- wurtzite gallium(III) nitride, Li replacing Ga paired with Mg replacing Ga, charge -1, C1 but nearly Cs symmetry, local vibrational mode: the 2nd highest of 5, in a phonon gap: r²SCAN (remark: its lab check passed, but had no case like this; a nearby empty level may soften the modes too much) isotope shift of the harmonic wavenumber (⁶Li in place of ⁷Li at the defect's Li) 10.0 cm-1
- B1 magnesia, B replacing Mg paired with F replacing O, charge +2, Cs symmetry, local vibrational mode: the 3rd highest of 4, mostly of atoms other than the defect's B and F: r²SCAN (remark: its lab check passed, but had no case like this) isotope shift of the harmonic wavenumber (¹⁰B in place of ¹¹B at the defect's B) 2.2 cm-1